compound & space group & case & functional & Curie point from molecular-field theory with force-theorem exchange constants [K] \\
\hline
Heusler Co2FeGe & #225 & transition: Curie & PBE force theorem, mean field & 1261 \\
rhombohedral Y2Co17 & - & transition: Curie & PBE force theorem, mean field & 1509 \\
LiNi7 & Fm-3m & transition: Curie & PBE force theorem, mean field & 358 \\
Cr2VO5 & #9 & transition: Curie & PBE force theorem, mean field & 425 \\
TiFe & #65 & transition: Curie & PBE force theorem, mean field & 706 \\
Fe8P & R-3 & transition: Curie & PBE force theorem, mean field & 1624 \\
C14 Laves phase TiFe2 & #194 & transition: Curie & PBE force theorem, mean field & 1198 \\
KCr5Se8 & #10 & transition: Curie & PBE force theorem, mean field & 205 \\
Co6Ni & #148 & transition: Curie & PBE force theorem, mean field & 1593 \\
Cu2MnIn & #225 & transition: Curie & PBE force theorem, mean field & 713 \\
YCo4Ni & #191 & transition: Curie & PBE force theorem, mean field & 1169 \\
LiFeCr4Se8 & #216 & transition: Curie & PBE force theorem, mean field & 411 \\
MnPd3H & #221 & transition: Curie & PBE force theorem, mean field & 316 \\
MnFeCo2 & #225 & transition: Curie & PBE force theorem, mean field & 1900 \\
Fe4H & #121 & transition: Curie & PBE force theorem, mean field & 2084 \\